We ran r²SCAN on the (110) surface of Zr3Al (Pm-3m) and found that its γ_surf is 1.97 J m⁻².
We ran r2SCAN+rVV10 on the (100) surface of AgTe3 (Im-3m) and found that its γ_surf is 0.37 J m⁻².